Computed values

NH2 on Rh(100) by RPBE//rev-vdW-DF2 (remark: the same calculation in rev-vdW-DF2 missed its lab check) -> E_f (vs. NH3(g), H2(g)) -0.26 eV